formula	system	theory	remark	stable charge state throughout the Ge band gap [e]
Ge dangling bond (backed by three O) with As in place of the Ge near the interface of GeO2 on Ge(001)	3.6 Å into the amorphous GeO2 from interface 2	r2SCAN	one site in one model; shallow levels aren't counted	0.00